Calculated properties

wurtzite gallium nitride, tungsten at the gallium position, orientation-averaged, defect charge +1, spin moment 2 μ_B, concentration 1·10²⁰ cm⁻³, neglecting scattering by free electrons and holes by HSE06 (partly with r2SCAN force constants) + T-matrix and Boltzmann transport (remark: the same calculation in r2SCAN missed its lab check on dopants that give free carriers; the defect's scattering is probably a little low; leaves out scattering by the defect's spin or reorientation; from a small supercell, whose images affect the defect strongly) => reduction of the lattice thermal conductivity at 300 K 60 %, added thermal resistivity at 300 K 6.2 m K/kW
amorphous indium zinc oxide with an atomic In:Zn ratio of 2:1, In atom (bonded to 5 O; to 6 O without the defect; 3.43 Å from the defect) at an O vacancy (charge 0; the missing O was bonded to 3 In; nearest metals In at 1.9 Å, In at 2.0 Å, In at 2.5 Å, Zn at 3.0 Å and Zn at 3.1 Å) by DFT-r2SCAN (remark: such values missed their lab check, which had only other elements; a learned potential made the glass) => quadrupole coupling C_Q of ¹¹⁵In 234 MHz, field-gradient asymmetry η 0.69
van der Waals heterostructure of monolayer HfSe2 on polar monolayer Al2Se3 (α-In2Se3 structure), (1×1)/(1×1) heterostructure, polar layer lattice-matched by strain, upon switching its polarization from away from to toward HfSe2 by rev-vdW-DF2 with spin-orbit coupling (remark: not checked against measurements; rough, as the gap is nearly or fully closed) => change in the valence band offset (HfSe2's edge minus the polar layer's) -1.393 eV, change in the conduction band offset (HfSe2's edge minus the polar layer's) -1.334 eV, change in the mean electrostatic potential at HfSe2's atoms relative to the polar layer's 1.393 V
amorphous indium zinc oxide with an atomic In:Zn ratio of 1:5, O atom (bonded to 4 Zn at 1.93 to 1.99 Å), pristine, quenched model 5 by LAK on r2SCAN geometries (remark: such values missed their lab check; a learned potential made the glass) => quadrupole coupling C_Q of ¹⁷O -2.19 MHz